According to HSE06@PBE, CsNC (Amm2, #38) has a calculated widest gap near the Fermi level of 5.607 eV and a calculated gap between filled and empty levels of 5.607 eV.
According to vdW-DF-cx, the neutral cadmium vacancy in Cd3ZnSSe3 (R3m, #160) (supercell of 32 atoms) (remark: doubtful: the moment doesn't fit the electron count, so bands are partly filled on this k-mesh) has a calculated widest gap near the Fermi level of 0.866 eV and a calculated gap between filled and empty levels of 0.000 eV.
According to PBE, the (11-20) surface of In2GaAlP4 (P3m1) (4.0 Å film) has an ionization energy of 5.73 eV.
In experiments on GeO2 (P42/mnm), the band gap is 4.6 eV (rutile). According to LDA, rutile germanium oxide has a calculated smallest direct gap of 1.381 eV.
According to PBEsol, a (100)-oriented slab of NiCu intermetallic (approximately 8 Å thick, {111} in cubic notation, with iron replacing the outermost copper) (remark: doubtful) has a density of states within about 0.2 eV of the Fermi level of 1.062 states/eV per atom and a largest spin moment on one atom of 2.820 μB.
According to PBEsol, a (11-20)-oriented surface of KCaCO3F (P-6m2, #187) (7.6 Å thick) has an electron affinity of 1.78 eV.
At the revPBE level, a (100)-oriented surface of HfNi2Si2 (hafnium nickel silicide) (I4/mmm, #139) (7.5 Å thick) shows a density of states within about 0.2 eV of the Fermi level of 0.861 states/eV per atom.
At the HSEsol level, Hg2Mg5ZnS4Te4 (P1, #1) shows a calculated band gap of 1.24 eV.
According to PBEsol, a (11-20)-oriented surface of HgZn3S4 (mercury zinc sulfide) (P3m1, #156) (9.6 Å thick) has an ionization energy of 5.80 eV.
According to LDA, a (100)-oriented surface of InGaSTe (Pmn2_1, #31) (6.1 Å thick) has an electron affinity of 4.95 eV.
According to r2SCAN+rVV10, Cs2AgVO4 (cesium silver vanadium oxide) (Cmc2_1, #36) has a mean electron effective mass of 0.62 m_e.
At the LAK level, Cd4Te3Se (P-43m) shows a volume of 35.7 Å³/atom.
According to r2SCAN, the (001) surface of MnFe6 (C2/m) (11.3 Å film) has a net magnetic moment of 2.86 μB/atom.
At the r2SCAN level, the (10-10) surface of TaVC2 (R-3m) (3.5 Å film) shows a surface energy of 2.86 J/m2.
According to r2SCAN+D3(BJ), a neutral phosphorus-on-aluminum antisite defect in B3 aluminium phosphide (supercell of 54 atoms, under phosphorus-rich conditions) has a formation energy of 2.00 eV.
At the r2SCAN level, a neutral H interstitial in Al4As3P (P-43m) (32-atom cell, from the pure elements) shows a formation energy of 2.12 eV.
According to PBE, a 2D slab of Zn4PbGe3O8 has a formation energy of -1.03 eV/atom.
At the HSE06@PBE level, a (100)-oriented surface of RbLiS (rubidium lithium sulfide) (P4/nmm, #129) (8.7 Å thick) shows a calculated band gap of 3.08 eV.
According to PBE, KAu4Sn2 intermetallic (I4/mcm, #140) has a density of states within about 0.4 eV of the Fermi level of 0.349 states/eV per atom.
According to PBE, the neutral hafnium vacancy (next to 6 N) in Hf4CN3 (Pm-3m, #221) (supercell of 32 atoms) has a mean outward shift of the defect site's first shell of neighbours of 0.083 Å and a largest shift of a host atom of 0.083 Å.
At the HSE06 level, a (10-11)-oriented surface of CaMg2Sb2 (calcium magnesium antimonide) (P-3m1, #164) (17.7 Å thick) shows an ionization energy of 5.29 eV.
According to HSE06@PBE, MgZnTe2 (magnesium zinc telluride) (P-4m2, #115) has a calculated band gap of 2.26 eV.
At the PBEsol level, a (11-20)-oriented surface of Hg2Mg3S4Se (R3m, #160) (8.2 Å thick) shows an ionization energy of 5.77 eV.
At the HSE06@PBE level, Mg3SSe2 (P-3m1, #164) shows a calculated band gap of 2.83 eV.
Measurements on bulk CrTe (B8_1 (NiAs type), P63/mmc) find a band gap of 0 eV (metallic, no gap). At the HSE06 level, the (11-20) surface of NiAs-type CrTe (P63/mmc) (6.1 Å film) shows a calculated band gap of 0.00 eV.
At the LAK level, In3PAsSb (Cm, #8) (remark: doubtful: it includes the strain energy of another functional's geometry) shows a formation energy of -0.37 eV/atom.
At the PET-OMAD-S (machine-learned potential) level, W2MoSi6 (Immm) (remark: without LO-TO splitting) shows a highest zone-center phonon frequency of 445 cm-1.
According to PBEsol, Ga4Sc3AlO12 (gallium scandium aluminum oxide) (P1, #1) has a mean electron effective mass of 0.36 m_e.
According to PET-OMat-S (machine-learned potential), a gallium-on-silicon substitution (site 1 of 2) in TaNbSi2C4 (P3m1, #156) (1 in every 8 substituted) has a substitution energy of 0.73 eV.
At the RPBE level, the (010) surface of Zr2CoP (P21/m) (5.5 Å film) shows a work function of 2.91 eV.
According to SevenNet-l3i5 (machine-learned potential), a nickel-on-platinum substitution in half-Heusler yttrium platinum bismuth (1 in every 8 substituted) has a substitution energy of 1.04 eV.
At the MACE-MPA-0+D3(BJ) (machine-learned potential) level, a silicon-on-indium substitution (4-fold site) in In2GaAlO6 (indium gallium aluminum oxide) (Cm, #8) (1 in every 6 substituted) shows a substitution energy of -4.22 eV.